Simulation summary

crystal  symmetry  system  theory  remark  substitution energy [eV]
tetragonal strontium hafnate  No. 140  Ti on the Hf site (Ti_Hf), 1-in-6 replacement  r2SCAN  doubtful  1.14
3C-silicon carbide  No. 216  Fe on the Si site (Fe_Si), 1-in-27 replacement  PBEsol  -  3.43
Ga4PSb3  R3m  Sn substituting for Ga (site 1 of 4), 1 in 16  PET-OMAD-S (machine-learned potential)  -  0.57
MgNiO2  No. 47  F on the O site (F_O) (next to 4 Mg and 2 Ni), 1-in-24 replacement  PBEsol  -  0.34
Cd3Zn3Se5Te  No. 156  I on the Se site (I_Se) (site 2 of 5), 1-in-15 replacement  r2SCAN  -  1.50
Ga3Al3P2As4  No. 25  Sn on the Ga site (Sn_Ga) (next to 3 As and 1 P), 1-in-6 replacement  PBEsol+D3(BJ)  doubtful: it includes the strain energy of another functional's geometry  1.37
CoAlSi  No. 216  Ga on the Co site (Ga_Co), 1-in-8 replacement  PBEsol  -  1.05
CdHg2ZnS4  No. 160  Ga on the Zn site (Ga_Zn), 1-in-4 replacement  HSE06  doubtful: it includes the strain energy of another functional's geometry  1.12
ZrMoSe3Te  No. 156  Cl on the Se site (Cl_Se) (site 2 of 3), 1-in-12 replacement  SCAN+rVV10  doubtful: it includes the strain energy of another functional's geometry  0.39
zero-dimensional perovskite Cs4PbBr6  R-3c  Bi substituting for Pb, 1 in 4  r2SCAN  -  2.52
CrPd3Au2  No. 10  Pt on the Pd site (Pt_Pd) (next to 6 Au, 2 Cr and 4 Pd), 1-in-12 replacement  PBEsol  -  0.08
SrPb2Te3  No. 12  In on the Pb site (In_Pb), 1-in-10 replacement  r2SCAN  -  0.71
M'-type lutetium tantalate  -  Na on the Lu site (Na_Lu), 1-in-4 replacement  PBEsol  -  9.21
cubic Yb4As3  -  Lu on the Yb site (Lu_Yb), 1-in-16 replacement  MS2  doubtful: it includes the strain energy of another functional's geometry  -1.02
Cd2HgSe2Te  Cm  P substituting for Se (site 3 of 4), 1 in 12  r2SCAN+D3(BJ)+SOC  doubtful: it includes the strain energy of another functional's geometry  1.77
post-perovskite calcium iridate  -  Cl on the O site (Cl_O) (4-fold site), 1-in-18 replacement  HSE06  -  2.42
TaWSSe3  P-3m1  P substituting for Se (site 2 of 3), 1 in 18  r2SCAN  doubtful: it includes the strain energy of another functional's geometry  1.41
TaNb5Mo6  C2/m  Ti substituting for Nb (site 3 of 3), 1 in 10  HSE06  doubtful: it includes the strain energy of another functional's geometry  0.37
wurtzite boron phosphide  No. 186  Sb on the P site (Sb_P), 1-in-36 replacement  r2SCAN  -  2.64
SnSi4C5  No. 156  B on the Si site (B_Si) (site 1 of 4), 1-in-16 replacement  MACE-MPA-0 (machine-learned potential)  -  1.95
Bi6TeO12  No. 148  Zr on the Bi site (Zr_Bi), 1-in-12 replacement  SevenNet-0 (machine-learned potential)  -  -5.43
Ra2CaPtO6  Fm-3m  N substituting for O, 1 in 24  mBEEF  doubtful: it includes the strain energy of another functional's geometry  4.13
PtAg8  I4/mmm  Li substituting for Ag (next to 10 Ag and 2 Pt), 1 in 24  BEEF-vdW  doubtful: it includes the strain energy of another functional's geometry  -0.72
Ba2Cu6P3  No. 189  Ca on the Ba site (Ca_Ba), 1-in-6 replacement  r2SCAN+SOC  -  0.59